Simulation summary

- trigonal Ga₄N₃P (space group P3m1), cell parameters taken from Al₄N₃P: DFT (PBEsol) N(E) within ~0.2 eV of E_F 0.048 states/eV per atom